crystal & method & remark & terrace hopping rate per path at 25 °C [s⁻¹] & terrace hopping rate per path at 100 °C [s⁻¹] & terrace hopping rate per path at 250 °C [s⁻¹] & terrace hopping rate per path at 400 °C [s⁻¹] \\
\hline
single Al adatom at an A step (with a square microfacet) of Ru(0001) & transition-state theory on RPBE with PBEsol's prefactor & the same calculation in r2SCAN+rVV10 missed its lab check on barriers & 3.1e+09 & 1.3e+10 & 6.6e+10 & 1.6e+11 \\
single Cu adatom at a B-type step on Cu(111) with Al in every other edge site & transition-state theory on PBEsol with r²SCAN+rVV10's prefactor & the same calculation in r2SCAN+rVV10 missed its lab check on barriers; the added element's arrangement is assumed; only a scale, as the barrier is under 3 kT & 1.5e+11 & 2.5e+11 & 4.6e+11 & 6.4e+11 \\